## Al8SbAs7 in F-43m, H on Sb's site, an ordered alloy
DD-RSH-CAM results
H–Al nearest-neighbour bond length for charge +2: 1.90 angstrom
off-center displacement of H (charge state +2): 0.91 angstrom
H–Al nearest-neighbour bond length for charge 0: 1.67 angstrom
off-center displacement of H (charge state 0): 1.31 angstrom
H–Al nearest-neighbour bond length for charge -2: 1.62 angstrom
off-center displacement of H (charge state -2): 1.33 angstrom